Simulation summary

Calculations on hexagonal LaGe2 [P6/mmm] with PET-OMat-S (machine-learned potential) yield a formation enthalpy of -0.7 eV/atom. With DFT (LDA), we obtain for orthorhombic PtNiGe2 [Pmc21] a formation enthalpy of -0.4 eV/atom.